First-principles data

According to RPBE//r2SCAN+rVV10, initially bare rutile TiO2(110), after replacing 0.9 O per nm² by S (1.15 nm² cell) (remark: sensitive to the slab's thickness) has a shift of the vacuum level from the unmodified surface (against the potential deep in the slab) of 0.14 eV.